According to r2SCAN+rVV10, AP-stacked bilayer SnS2 along the sliding path from AbC AcB to AbC BaC (at 4 GPa vertical pressure, sites listed from the bottom up, capitals for anions) (remark: this method missed its lab check) has a shear domain wall width (Frenkel-Kontorova model) of 2.19 nm.
According to rev-vdW-DF2, a bilayer of α-In2Se3 (fourfold side down) on α-In2Se3 (fourfold side up) sliding from AcBbA BcCaB to AcBbA CaAbC stacking (under a vertical pressure of 1 GPa, sites lettered from the bottom, anions in capitals) (remark: the same calculation in r2SCAN+rVV10 missed its lab check; a layer's own planes slip at some shifts, so it may keep its form only by symmetry; sensitive to the choice of valence shells) has a shear domain wall width (Frenkel-Kontorova model) of 2.76 nm.
At the optB86b-vdW level, AP-stacked bilayer PtS2 along the sliding path from AbC AcB to AbC BaC (biaxially strained by +4%, stacking written from the bottom layer up, anion sites capitalized) (remark: the same calculation in r2SCAN+rVV10 missed its lab check; sensitive to the choice of valence shells) shows a shear domain wall width (Frenkel-Kontorova model) of 3.03 nm.
At the DFT-LDA level, a stack of two identically oriented MoS2 monolayers gliding from the AbA BcB to the AbA CaC arrangement (at 2 GPa vertical pressure, sites listed from the bottom up, capitals for anions) (remark: the same calculation in r2SCAN+rVV10 missed its lab check) shows a shear domain wall width (Frenkel-Kontorova model) of 2.67 nm.
According to r2SCAN+rVV10, a parallel BN bilayer along the Ab Bc → Ab Ca sliding path (biaxially strained by -4%, stacking written from the bottom layer up, anion sites capitalized) (remark: this method missed its lab check) has a shear domain wall width (Frenkel-Kontorova model) of 7.19 nm.
At the r2SCAN+rVV10 level, a parallel bilayer of WSi2N4 sliding from AbBcBbA BcCaCcB to AbBcBbA CaAbAaC stacking (atomic planes listed from the bottom, A/B/C for anions and a/b/c for cations) (remark: this method missed its lab check) shows a shear domain wall width (Frenkel-Kontorova model) of 7.34 nm.
At the r2SCAN+rVV10 level, AP-stacked bilayer HfSe2 along the sliding path from AbC AcB to AbC BaC (at 2 GPa vertical pressure, sites listed from the bottom up, capitals for anions) (remark: this method missed its lab check) shows a shear domain wall width (Frenkel-Kontorova model) of 3.37 nm.
According to r2SCAN+rVV10, R-stacked bilayer H-MoTe2 along the AbA BcB → AbA CaC sliding path (biaxially strained by -2%, stacking written from the bottom layer up, anion sites capitalized) (remark: this method missed its lab check) has a shear domain wall width (Frenkel-Kontorova model) of 4.05 nm.